compound & space group & case & functional & calculated band gap [eV] \\
\hline
Ga2SiSe & Aem2 & - & HSEsol & 0.84 \\
ordered TiSi0.5Ge0.5O4 & I-4m2 & at the lattice parameters of Zr2SiGeO8 & HSE & 3.74 \\
NiOsY2Ge4 & Amm2 & - & vdW-DF2 & 0.00 \\
PbGaAlBr6 & R3 & uniaxially strained by +1% along [11-20] & rev-vdW-DF2 & 2.56 \\
bromoform (CHBr3) & P63 & at 2 GPa & rVV10 & 3.12 \\
Ag2LiSbSe4 & I-4 & - & GW (G0W0@r²SCAN) & 1.17 \\
Al2TeS4 & C2/m & [010]–[100] shear strain: +3% & PBEsol+D3(BJ) & 1.51 \\
Sn3Si2GeN8 & Cm & at 10 GPa & DD-r²SCANH & 3.11 \\
Zn2MgBa & R3m & - & HSE & 0.00 \\
Y2TiHf3Ir6 & Immm & - & HSE & 0.00 \\
ordered Ti2PtSi1.5Ge0.5 & Amm2 & - & HSE & 0.00 \\
Sc3Mn2IrSnGe2 & Amm2 & +4.5% uniaxial strain along [010] & rMS-RPBEl & 0.00 \\